Task: estimate the DFT (r2SCAN) result for GaMg3Sn4Sr2 (space group #115).
Answer: wavelength of the dip in reflectivity 560 nm and minimum reflectance of the dip 48 %

Q: What does DFT (r2SCAN) give for BaPdSn2Zn (space group #129)?
A: The wavelength of the dip in reflectivity is 470 nm and the minimum reflectance of the dip is 42 %.

Task: estimate the DFT (r2SCAN) result for CuGa10La2 (space group #139).
Answer: wavelength of the dip in reflectivity 400 nm and minimum reflectance of the dip 62 %

Q: What does DFT (r2SCAN) give for CuInNbZn (space group #47)?
A: The wavelength of the dip in reflectivity is 660 nm and the minimum reflectance of the dip is 40 %.